[ωB97X-D3(BJ)] transition state of the gas-phase protolysis Ru(dmpd)2 + CH3OH → Ru(CH3O)(dmpd) + Hdmpd, singlet path; Hdmpd: 2,4-dimethyl-1,3-pentadiene, dmpd: 2,4-dimethylpentadienyl: Ru···C separation in the bond undergoing cleavage = 2.13 Å, breaking-bond Ru-C MBO = 1.88, H···O separation in the bond undergoing cleavage = 1.27 Å, breaking-bond H-O MBO = 0.37, length of the developing ruthenium–oxygen bond = 2.08 Å, Mayer bond order of the developing ruthenium–oxygen bond = 0.44
[ωB97X-D3(BJ)] intermediate of the gas-phase protolysis Ru(dmpd)2 + HI → Ru(dmpd)I + Hdmpd, singlet, whose only reacting bonds are the old Ru-C and the new H-C; Hdmpd: 2,4-dimethyl-1,3-pentadiene, dmpd: 2,4-dimethylpentadienyl: Ru–C distance (bond broken in the reaction) = 2.15 Å, Mayer bond order (MBO) of the Ru–C bond cleaved during the reaction = 2.32, H–I distance (bond broken in the reaction) = 2.63 Å, Mayer bond order (MBO) of the H–I bond cleaved during the reaction = 0.18, r(Ru–I) for the bond made in the reaction = 4.06 Å, Ru-I Mayer bond order (bond formed by the reaction) = 0.10
[ωB97X-D3(BJ)] reactant complex of the gas-phase protolysis Ru(EtCp)(dmpd) + HCOOH → Ru(HCOO)(dmpd) + EtCpH, singlet; EtCpH: 1-ethylcyclopentadiene, dmpd: 2,4-dimethylpentadienyl: Ru–C distance (bond broken in the reaction) = 2.17 Å, Mayer bond order (MBO) of the Ru–C bond cleaved during the reaction = 2.28, H–O distance (bond broken in the reaction) = 0.99 Å, Mayer bond order (MBO) of the H–O bond cleaved during the reaction = 0.86, r(Ru–O) for the bond made in the reaction = 3.51 Å, Ru-O Mayer bond order (bond formed by the reaction) = 0.00
[ωB97X-D3(BJ)] reactant complex of the gas-phase protolysis Ru(CH3)Cp(CO)2 + HCOOH → Ru(HCOO)(CH3)(CO)2 + CpH, singlet: Ru–C distance (bond broken in the reaction) = 2.24 Å, Mayer bond order (MBO) of the Ru–C bond cleaved during the reaction = 1.95, H–O distance (bond broken in the reaction) = 0.98 Å, Mayer bond order (MBO) of the H–O bond cleaved during the reaction = 0.90, r(Ru–O) for the bond made in the reaction = 3.59 Å, Ru-O Mayer bond order (bond formed by the reaction) = 0.00
[ωB97X-D3(BJ)] the transition state of the gas-phase reaction Ru(C2H5)Cp(CO)2 + C6H5OH → Ru(OC6H5)Cp(CO)2 + C2H6, singlet path, step 1 of 2; second reactant: a molecular model of a phenolic hydroxyl; surface modeled: an oxidised carbon mask, or a resist: Ru–C distance (bond broken in the reaction) = 2.37 Å, Mayer bond order (MBO) of the Ru–C bond cleaved during the reaction = 0.52, H–O distance (bond broken in the reaction) = 1.50 Å, Mayer bond order (MBO) of the H–O bond cleaved during the reaction = 0.26, r(Ru–O) for the bond made in the reaction = 3.04 Å, Ru-O Mayer bond order (bond formed by the reaction) = 0.06